Simulation summary

## GeSi₉ (space group R3m, rhombohedral)
DFT-PBE results
average electron effective mass: 0.27 m_e

## ferroelectric lithium niobate (space group R3c, rhombohedral), uniaxial strain ∥ [11-20]: +2%, transverse dimensions constant
DFT-PBEsol results
average electron effective mass: 1.25 m_e

## Y₂GeSnO₇ (space group Cm, monoclinic), (010) biaxial strain, ε = -0.75%
optB88-vdW results
average electron effective mass: 0.46 m_e

## HgZnSiSe₂S₂ (space group P-4, tetragonal)
PBE+D3(BJ) results
average electron effective mass: 0.18 m_e